DFT results

[r2SCAN+rVV10] clean Si(001)-2×1 whose outermost atomic layer is Ge, reaction Si (second layer) + Ge (top layer) → Si (top layer) + Ge (second layer) (direct exchange between the top two layers; the two bonded atoms swap places directly, with no adatom or vacancy to help), 2.36 nm² slab cell (remark: not checked against measurements): E_rxn = 0.34 eV, reaction energy to the product, at the best site found = 0.19 eV
[PBEsol ΔSCF on r2SCAN+rVV10 geometries] dehydrated a-SiO₂ (strained, exposed Si sites, 1.4 free OH nm⁻²), O atom (bonded to H and C, and to Si of the surface) of intact adsorbed iPrOH, areal coverage of 0.69 per square nanometer (remark: its lab check passed, but had no case like this; one small patch, and a learned potential made the glass; the surface is metastable, as it has a lower form; at best metastable, as a reacted form is lower): O 1s core ionization energy (relative to the vacuum level of the surface with no adsorbate, calibrated using one experimental peak) = 541.02 eV, oxygen 1s core-electron binding energy shift (ΔCEBE) from the same level in the substrate = 2.84 eV
[RPBE-D3//r2SCAN+rVV10] adsorption structure of HBr on bare, non-hydroxylated m-HfO₂(-111), coverage 0.76 per nm², reacted: split into Br (on Hf) and H (on O), 1 Br-H bond opened (remark: not checked against measurements; other products may be lower): ΔE_ads, reactive, from the gas phase (exothermic < 0) = -1.87 eV
[transition-state theory on optB88-vdW//r2SCAN+rVV10 (no better than guessing on published processes)] bare W(110) surface relative to amorphous SiO₂ with 4.1 OH nm⁻², initial uptake of tetrakis(ethylmethylamido)hafnium after the inhibitor butanal (100 Pa; a full layer wherever it stays), precursor partial pressure 10 Pa (remark: r2SCAN+rVV10 missed its lab check on sticking probabilities; first steps on ideal surfaces, not a film's selectivity; one patch of a glass that a learned potential made; the slab has a lower form; this approach missed its lab check on selectivity; uptake on SiO2 may be too high; uptake on W(110) may be too high): log10 of the W(110)/SiO₂ uptake rate ratio at 150 °C = -24.1, log10 of the W(110)/SiO₂ uptake rate ratio at 250 °C = -21.6, log10 of the W(110)/SiO₂ uptake rate ratio at 350 °C = -19.9
[scalar-relativistic ωB97M-V] isolated Sc⁰–I⁰ atom pair, lowest electronic state found, relative to the separated-atom limit (remark: not checked against measurements): interatomic potential at 0.25 Å = 11308.4 eV, interatomic potential at 0.3 Å = 7307.2 eV, interatomic potential at 0.35 Å = 4934.9 eV, interatomic potential at 0.4 Å = 3470.2 eV, interatomic potential at 0.45 Å = 2528.0 eV, interatomic potential at 0.5 Å = 1885.5 eV
[RPBE] As substituting for Si at the (011) twin boundary in MnP-type NiSi, one solute atom per 0.66 nm² (remark: not checked against measurements): min E_seg vs. substitutional solute in bulk NiSi (E_seg < 0: segregation favored) = -0.06 eV
[r2SCAN+rVV10] Ca-Ta co-doped wurtzite GaN with 4.17% Ca and 2.08% Ta on the cation sites, stress-free, Ga₄₅Ca₂TaN₄₈ SQS supercell, one configuration, monodomain (remark: not checked against measurements): piezoelectric modulus e33 = 0.87 C/m², piezoelectric modulus e31 = -0.44 C/m², piezoelectric modulus e15 = -0.31 C/m², thin-film piezoelectric stress constant e31,f (clamped) = -0.69 C/m²
[DFT (LDA)] Mg-substituted ZnO in the layered hexagonal phase, kept flat, with Mg at 16.7% cation-site occupancy, Zn₄₀Mg₈O₄₈ SQS supercell, one configuration, coherent with wurtzite (0001) at -1% biaxial strain (remark: not checked against measurements): lattice parameter a = 3.163 Å, c-axis lattice parameter = 4.792 Å
[r2SCAN-D4//ωB97X-D3(BJ)] reaction GaCl₂(NH₂)(g) → GaCl₂(g) + NH₂(g) (remark: not checked against measurements): bond strength (BDE, 0 K) = 3.46 eV
[transition-state theory on ωB97M-V//r2SCAN+rVV10] β-Si₃N₄(0001) surface terminated with 6.0 OH nm⁻² and 6.0 NH nm⁻², reaction O-H* + Hf(NMe2)4 → O-Hf(NMe2)3* + HNMe2 (Hf(NMe2)4 = tetrakis(dimethylamido)hafnium) at a full inhibitor layer of bis(dimethylamino)dimethylsilane (bound by SiMe2(NMe2)2 + H* → SiC4H12N* + C2H7N; 2.0 per nm²), cell footprint 1.50 nm², gas pressure set to 10 Pa (remark: not checked against measurements; a higher saddle may lie on the way; from a constrained structure, not a true saddle; the separated products may be too high; the slab has a lower form; with estimated vibrations): log10 of the net turnover frequency in s⁻¹ at 150 °C, neglecting competing reactions = -22.3, log10 of the net turnover frequency in s⁻¹ at 250 °C, neglecting competing reactions = -18.6, log10 of the net turnover frequency in s⁻¹ at 350 °C, neglecting competing reactions = -16.0
[rev-vdW-DF2] sublimation Mn2(C8H19N2)2(NEt2)2(s) → Mn2(C8H19N2)2(NEt2)2(g) (C8H19N2 has SMILES CC[N-]C(C)(C)CN(C)C), molecular solid crystallizing in P-1, primitive cell containing 2 formula units (remark: this method missed its lab check on differences between like compounds; the crystal's bond lengths may be wrong, to judge by measurements; this functional's sublimation energies depend on the pseudopotentials): static energy of sublimation ΔE_sub, phonons and molecular vibrations excluded = 156.9 kJ/mol, sublimation enthalpy at 298 K from the static energy with a −2RT correction = 151.9 kJ/mol, energy required to separate the crystal into isolated molecules frozen at their crystal geometry = 163.0 kJ/mol, conformational energy change from the in-crystal to the relaxed gas-phase geometry = -6.1 kJ/mol
[LAK on r2SCAN geometries] amorphous InGaZnO_x (In/Ga/Zn molar ratio 10/1/1), In atom (bonded to 6 O; 3.97 Å from the defect) at interstitial H (charge -1; as H on metal; nearest metals In at 1.8 Å, In at 2.1 Å, In at 2.9 Å, In at 2.9 Å and In at 3.2 Å) (remark: such values missed their lab check, which had only other elements; a learned potential made the glass; usually not the lowest form at this charge): indium-115 quadrupolar coupling C_Q = -209 MHz
[DFT (LDA)] TiO₂:Ca (rutile, 2 Ca_Ti + 2 V_O in 8 f.u.), lowest arrangement found, stress-free, space group Amm2, the ideal rutile cell's axes a ≤ b, single domain at 0 K and fixed strain (remark: the same calculation in r2SCAN+rVV10 missed its lab check; the rutile cell is probably only metastable; the rutile cell is partly reconstructed; its symmetry isn't settled; undoped rutile TiO2 comes out much too soft): mean static dielectric constant ε0 = 21.5, static κ along the a axis = 19.2, total (electronic + ionic) dielectric constant along b = 19.2, static permittivity parallel to the c axis = 26.0
[RPBE on r2SCAN+rVV10 geometries] one Re atom on free-standing graphene with a six-atom hole (one ring) whose 6 rim atoms are replaced by O (remark: the same calculation in r2SCAN+rVV10 missed its lab check; a second code binds it more weakly; a lower state that displaces an atom of the sheet isn't counted): adsorption energy at the most stable site, relative to the isolated atom (positive = bound) = 1.30 eV
[r2SCAN+rVV10] pseudomorphic Ni on bare TiC(100), 1 monolayer: Φ = 3.90 eV, shortest distance between the first layer and substrate C atoms = 1.81 Å, QTAIM (Bader) charge per atom of the first layer = -0.09 e, magnitude of the Hirshfeld spin population N↑ − N↓ per atom in the top layer = 0.43 μ_B, d-band center of the top layer relative to the Fermi level = -1.38 eV
[rev-vdW-DF2] SiH₄ adsorbed on the Mo(110)(2×1)-O surface with O in threefold hollows at 1/2 ML, coverage 0.89 per nm², reacted: split into SiH3 (on O) and H (on Mo), 1 Si-H bond opened (remark: not checked against measurements; other products may be lower): ΔE_ads, reactive, from the gas phase (exothermic < 0) = -1.16 eV